Simulation summary

r²SCAN gives a Ga atom (bonded to 4 O; 3.27 Å from the defect) at an O vacancy holding one H (charge +1; as H on metal; the missing O was bonded to 1 In, 2 Ga and 1 Zn; nearest metals Ga at 1.7 Å, In at 2.5 Å, Ga at 2.6 Å, Zn at 2.7 Å and Ga at 3.4 Å) in amorphous InGaZnO4 with a low mass density of 5.53 g cm⁻³ (remark: such values missed their lab check; a learned potential made the glass) a ⁷¹Ga QCC (C_Q) of -16.3 MHz and an asymmetry parameter of the nuclear quadrupole interaction of 0.65.